First-principles data

compound & symmetry & case & expt. & theory & result \\
\hline
CuZnAsO$_4$ & R3, #146 & - & - & r2SCAN+U & mean atomic volume 14 Å3/atom \\
ordered Sn$_{0.5}$Ge$_{0.5}$O$_2$ & Cmmm, #65 & - & - & HSE06 & magnetic moment 0.0 μB/atom \\
TiTa$_3$N$_4$ & Pm-3m, #221 & - & - & r2SCAN, from the Fermi surface & mean free-carrier plasma frequency ω$_{pl}$ 10.41 eV \\
CsAu3 & R-3m & - & - & r2SCAN, from the optical spectrum & plasma frequency ω$_p$ of the free electrons 6.17 eV \\
YScB2O6 & R-3 & temperature: 300, grain: 20 & - & Boltzmann equation in PET-MAD, on a structure that the potential relaxed and DFT didn't & average lattice thermal conductivity at 300 K for a grain size of 20 nm (BTE, machine-learning potential) 3.82 W/(m·K) \\
rutile SnO2 & P42/mnm & - & - & ensemble Monte Carlo (on r2SCAN's valleys corrected by HSE06) & mean electron velocity over the first 50 nm of travel (E = 300 kV/cm) 2.78 10⁷ cm/s; electron drift velocity v$_d$ at E = 300 kV/cm 2.91 10⁷ cm/s \\
K$_3$GeBS$_5$ & P-1, #2 & - & - & r²SCAN & shear modulus 4 GPa; Young's modulus (Y) 11 GPa \\
AlN & Pmn2$_1$, #31 & - & AlN (wurtzite, P63mc): static permittivity = 8.5 (300 K) & r²SCAN & static relative permittivity 8 \\
(100)-oriented BeSiN$_2$ surface & Pca2$_1$, #29 & - & - & r2SCAN+rVV10 & surface energy γ 3.2 J/m2 \\
(30-31)-oriented NF$_3$ surface & P6$_3$, #173 & - & - & r2SCAN+rVV10 & surface energy γ 0.1 J/m2 \\
PrVO$_4$ & I4$_1$/a, #88 & - & - & HSE06 & lattice thermal conductivity (LTC) along the highest-LTC direction, HSE06-BTE, 300 K 6.23 W/(m·K) \\
SiC$_9$ & Pnnm, #58 & - & - & r2SCAN+rVV10 & variation of reflectance R with polarisation at 1064 nm 62 points \\